Task: estimate the RPBE result for diffusion of the pair of substitutional Mn and a vacancy on Si sites in bulk C54 TiSi2 (remark: not checked against measurements).
Answer: E$_{mig}$ 0.74 eV